According to rev-vdW-DF2, a 3-atom Sn cluster on Si(111), with one CH3 on each top Si atom (lowest form found, unreacted with the surface) (remark: the same calculation in r2SCAN+rVV10 missed its lab check; may include a change of the surface itself) has an energy per atom to break the cluster up completely into isolated adatoms on the surface of 1.62 eV and a detachment energy of one atom to an isolated adatom of 2.68 eV.